We ran SevenNet-0 (machine-learned potential) on the orthorhombic AuAg(010) surface (space group Pmmn) (10.1 Å film) and found that its surface formation energy is 0.86 J/m².

When the monoclinic Ge2STe(010) surface (space group Cm) (8.1 Å film) is calculated with revPBE (remark: doubtful: it includes the strain energy of another functional's geometry), the surface formation energy is 0.19 J/m².

When the rhombohedral MgZnSSe(11-20) surface (space group R3m) (4.0 Å film) is calculated with MACE-MPA-0 (machine-learned potential), the surface formation energy is 0.31 J/m².

We ran revPBE+D3(BJ) on the hexagonal gallium(II) selenide(10-10) surface (space group P63/mmc) (13.0 Å film) (remark: doubtful: it includes the strain energy of another functional's geometry) and found that its surface formation energy is 0.71 J/m².

When the beta-diplatinum silicide(10-10) surface (11.2 Å film) is calculated with DFT-PBEsol (remark: doubtful: the cells may differ in a second way, such as a distortion that only some of them made, so their differences needn't come from the stated change), the surface formation energy is 1.75 J/m².

Experimentally, Cu (Fm-3m) has a mean surface energy of 1.67 J/m² (near melting point). We ran DFT (r2SCAN) on the hcp copper(0001) surface (space group P63/mmc) (8.4 Å film) (remark: doubtful: it includes the strain energy of another functional's geometry) and found that its surface formation energy is 1.52 J/m².

We ran DFT-PBEsol on the (101) surface of Bi2O2Se (space group I4/mmm) (11.1 Å film) and found that its surface formation energy is 0.49 J/m².

We ran DFT-PBEsol on the tetragonal Co2ZrSi2(100) surface (space group I4/mmm) (3.7 Å film) and found that its surface formation energy is 2.66 J/m².

We ran DFT-PBE on the tetragonal In2TeSe(110) surface (space group P4/mmm) (9.2 Å film) and found that its surface formation energy is 0.15 J/m².

We ran DFT-PBEsol on the orthorhombic PbGeSSe(100) surface (space group Pmn21) (10.2 Å film) and found that its surface formation energy is 0.38 J/m².

In the lab, Mo (bcc, Im-3m) shows a mean surface energy of 2.2 J/m². We ran DFT-PBEsol on the body-centered cubic molybdenum(110) surface (20.1 Å film) (remark: doubtful: it includes the strain energy of another functional's geometry) and found that its surface formation energy is 3.21 J/m².

When the (11-20) surface of hcp Ru (space group P63/mmc) (5.4 Å film) is calculated with EAM (force field), the surface formation energy is 3.16 J/m².

Experimentally, Ag (Fm-3m) has a mean surface energy of 1.14 J/m². When the hcp elemental silver(0001) surface (9.5 Å film) is calculated with SCC-DFTB (tight binding), the surface formation energy is 1.09 J/m².

When the tetragonal Ga4AlP5(100) surface (space group I-4m2) (7.8 Å film) is calculated with DFT-PBE, the surface formation energy is 0.77 J/m².

We ran DFT-PBE on the (11-20) surface of CoAg (space group P-6m2) (4.1 Å film) and found that its surface formation energy is 1.13 J/m².

When the rocksalt sodium fluoride(001) surface (11.4 Å film) is calculated with RPBE, the surface formation energy is 0.27 J/m².